formula & system & theory & remark & maximum depth d_max of Kr below the topmost host atom (negative above it) [Å] \\
\hline
bare Si(100), with buckled dimers (p(2×2)) & one impact of a neutral 50 eV Kr atom, incident along the normal, aimed at a point 0.1 Å from the highest Si atom, on a line that passes 0.10 Å from Si at the top and 1.82 Å from Si 1.4 Å below the top, slab at 0 K & r²SCAN molecular dynamics & the slab is thin for this impact; one trajectory, not a mean & 4.40 \\